1. SnCu<sub>2</sub>STe<sub>2</sub> (space group Cmc2<sub>1</sub>, #36): r2SCAN+D3(BJ)-ATM volume 25 Å³/atom
2. Ca2LuS3 (space group P-3m1): DFT (LDA) energy of formation -2.3 eV/atom
3. NbHf<sub>3</sub>Ta<sub>4</sub>C<sub>4</sub> (space group P1, #1): DFT-PBEsol bulk modulus 216 GPa
4. C<sub>4</sub>VMo<sub>7</sub> (space group P3m1, #156): DFT-PBEsol volume 12 Å³/atom
5. BaPt2Zn2 (space group I4/mmm), at 3 GPa: DFT (r2SCAN) theoretical band gap 0.0 eV
6. rhombohedral NiF3 (space group R-3c): PBEsol+SOC largest spin moment on one atom 0.784 μB, largest orbital moment on one atom, in size 0.051 μB
7. Mn<sub>5</sub>SbAs<sub>4</sub> (space group Immm, #71): DFT (r2SCAN) net moment 2.0 μB/atom
8. PbSO (space group P2<sub>1</sub>2<sub>1</sub>2, #18): SCAN+rVV10 theoretical band gap 0.0 eV